Calculated properties

- BaSrLuBiO₆ (space group F4̄3m): BLYP+D3 energy of formation -2.62 eV per atom
- Zn3Se2Te (space group Imm2): DFT-PBEsol bulk modulus 59 GPa
- Ag₂NiAl₃ (space group P4/mmm): optB88-vdW computed band gap 0.00 eV
- lithium gallium oxide (space group I4₁/amd): DFT-PBEsol (remark: without LO-TO splitting) top optical phonon 574 cm⁻¹
- In₇NAs₆ (space group R3m): DFT-PBEsol volume 26.3 Å³ per atom
- Bi2Te2SeS (space group P-1): DFT-r2SCAN (remark: without LO-TO splitting) top optical phonon 281 cm⁻¹
- LaTi₂NiPd (space group I4mm): DFT (LDA) density of states within about 0.2 eV of the Fermi level 0.922 states/eV per atom
- KFePb₂O₆ (space group R3): MACE-MPA-0 (machine-learned potential) (remark: not the ground state; doubtful: it relaxed to a cell whose proportions differ from the given one's by over 8%) lowest optical phonon at the zone centre (negative if imaginary) 87.40 cm⁻¹
- copper(I) nitride (space group Pm3̄m), ε_biax = +2.4% in the (110) plane: DFT-PBEsol energy relative to the unstrained cell 7.854 meV/atom, mean in-plane stress, positive in tension 3.953 GPa
- ZnTa₂N₄ (space group Fd3̄m): DFT-HSE06 mean electron mass 0.25 electron masses
- HfNi₅ (space group Cmmm), lattice fixed to that of HfPd₅: DFT-r2SCAN lowest optical phonon at the zone centre (negative if imaginary) 17.72 cm⁻¹
- YGaN₂ (space group R3m), lattice fixed to that of ScGaN₂: DFT-HSE06 computed band gap 2.73 eV
- Ti4N2PAs (space group P-6m2): DFT-PBEsol elastic constant C44 180.5 GPa, Poisson's ratio (Hill average) 0.243, longitudinal speed of sound in a polycrystal 8.188 km/s, transverse speed of sound in a polycrystal 4.769 km/s, elastic Debye temperature 684.8 K
- Na₂Be₂PAs (space group P6̄m2): PET-OMat-S (machine-learned potential) shear modulus (Hill average) 35.46 GPa, Young's modulus (Hill average) 85.36 GPa, elastic constant C11 159.7 GPa, elastic constant C12 39.99 GPa, elastic constant C13 8.00 GPa, elastic constant C33 60.37 GPa
- Cs₂ZrBr₅I (space group I4mm), ε_biax = +0.8% in the (100) plane: DFT-r2SCAN (remark: without LO-TO splitting) top optical phonon 225 cm⁻¹
- HfZrTiS₆ (space group P3m1): r2SCAN+D3(BJ) lattice constant a 3.577 Å, lattice constant c 17.39 Å, density 4.394 g/cm³, mean distance to the nearest neighbour 2.510 Å
- Cu₂GeSSe₂ (space group Cmc2₁): HLE16 (remark: doubtful) hole mass (harmonic mean over directions) 1.310 m_e
- Ga₂Al₃P₃As₂ (space group Imm2): RS-DDH computed band gap 2.12 eV
- BaCdMgTe3 (space group Cmcm): PET-MAD-S 1.6 (machine-learned potential) bulk modulus 32 GPa
- KHfF₅ (space group Immm): DFT (LDA) (remark: without LO-TO splitting) top optical phonon 640 cm⁻¹
- ZnInNO (space group Pmc2₁): vdW-DF-cx computed band gap 0.23 eV
- KIrSe₂ (space group R3̄m): rSCAN (remark: doubtful: it includes the strain energy of another functional's geometry) energy of formation -0.76 eV per atom
- 1T-vanadium diselenide (space group P3̄m1): HSE06+D3(BJ) volume 19.0 Å³ per atom
- CsCd₄As₃ (space group P4/mmm): PBE0 computed smallest direct gap 1.312 eV
- FeIr₃ (space group P2/m): DFT-PBEsol computed band gap 0.00 eV
- Ag₂ZnSiS₃Se (space group Cm): MACE-MPA-0 (machine-learned potential) energy of formation -0.45 eV per atom
- tungsten oxytribromide (space group C2/m), uniaxial strain ∥ [100]: +2%: rVV10 computed band gap 0.00 eV
- FeMn₂Pt₂Ni₄ (space group Immm): DFT-r2SCAN (remark: not the ground state; doubtful) shear modulus (Hill average) 73.36 GPa, Young's modulus (Hill average) 194.0 GPa, highest zone-centre vibration of the computed cell 279.2 cm⁻¹, Poisson's ratio (Hill average) 0.322, longitudinal speed of sound in a polycrystal 4.923 km/s, transverse speed of sound in a polycrystal 2.522 km/s
- La₂CrMoO₈ (space group C2): DFT-PBEsol mean distance from Mo to its 4 nearest neighbours 1.803 Å, mean distance from Cr to its 4 nearest neighbours 1.768 Å
- Ta2V4C3N3 (space group P3m1): DFT-r2SCAN (remark: doubtful: two programs disagree under PBEsol) energy of formation -0.83 eV per atom
- ZrVP (space group P6̄2m), lattice fixed to that of ZrMoP: DFT-HSE06 net moment 0.50 μB per atom
- Eu₂Mg₂SiGe (space group Pmc2₁): DFT-r2SCAN energy of formation -0.61 eV per atom